DFT results

monoclinic HfO2 (P21/c), interstitial W, charge -3, spin 1/2, about C1 symmetry, nucleus: Hf with 7 O at 2.06 to 2.35 Å and 1 W at 2.73 Å, 2.73 Å from the atom with the most spin; DFT-HSE06 (remark: hardly checked against measurements for such a metal; this charge is never the stable one; the isotropic part lacks core polarization); ¹⁷⁷Hf isotropic hyperfine parameter a_iso 24.5 MHz; axial hyperfine constant b of hafnium-177 with A∥ = a + 2b 2.08 MHz